DFT results

Calculations on the (110) cubic BiAgSrBa surface (space group F-43m) (5.7 Å thick) with LDA yield an electron affinity χ of 2.3 eV.

With rMS-RPBEl, we obtain for the (101) surface of CsHS (space group I4/m) (18.0 Å film) an electron affinity χ of 0.6 eV.